Computed values

r2SCAN gives tetragonal Mo2MnRh3 in P4/mmm, tetragonal a theoretical bandgap of 0.00 eV.

HSE06 predicts that KVMoO6 in P-1 has a theoretical bandgap of 4.01 eV.

HSE06 predicts that tetragonal Rb2KTiOF5 in I4, tetragonal has a theoretical bandgap of 6.21 eV.

HSE06 predicts that Sc2TeO6 in P-31m has a theoretical bandgap of 3.71 eV.

HSE06 gives rhombohedral CoSc7Cl12 in R-3, rhombohedral a theoretical bandgap of 0.57 eV.

r2SCAN gives Ba2CaSeO6 in Fm-3m a theoretical bandgap of 3.07 eV.

HSE06 predicts that RbClO4 in I41/amd has a theoretical bandgap of 7.65 eV.

HSE06 predicts that tetragonal Rb2MnCl4 in I4/mmm, tetragonal has a theoretical bandgap of 5.41 eV.